Calculated properties

Formula, System, Method, Remark, (-/2-) CTL below the CBM [eV], (-/2-) CTL above the VBM [eV]
interstitial O in amorphous InGaZnO4 of low density (5.24 g/cm³), "at a site where it rests at charge 0 as a peroxide ion, with O bonded to Ga at 1.91 Å, Ga at 1.95 Å, and O bonded to In at 2.17 Å", r2SCAN, "a learned potential made the glass; not checked against measurements, and a related check on crystals missed; a single hole may be bound too weakly; one site in one model; a lower form of another sort isn't counted", 1.26, 0.20